Simulation summary

Task: estimate the ωB97M-V/SMD//B3LYP-D4 result for Si–H bond oxidation in SiH₃-H by aqueous H₂SO₅ (3 further explicit waters, etchant at 1 mol/L, its parts already together, one-step oxidation) (remark: this method missed its lab check; probably too high, as this functional overestimates saddles with a long O-O bond).
Answer: electronic energy of the transition state relative to the separated reactants (Si-O forms, H-O forms, Si-H breaks, O-O breaks and 2 H transfers) 119.1 kJ/mol

Q: What does ωB97M-V/SMD//B3LYP-D4 give for hydrolytic cleavage of the indium–oxygen bond of the In₂O₃ model compound In(OH)F(H₂O)-OIn(OH)₂(H₂O) by H₃O⁺ in aqueous acid (3 further explicit waters, etchant at 1 mol/L, hydrolysis) (remark: this method missed its lab check; includes the metal's uptake of water; the metal may hold too few waters; forms with a further bridge, which can be much lower, were left out)?
A: The electronic energy of the In–O bond-breaking TS with respect to the isolated reactants is -119.4 kJ mol⁻¹ and the ΔE_elec of the product complex vs. separated reactants is -137.2 kJ mol⁻¹.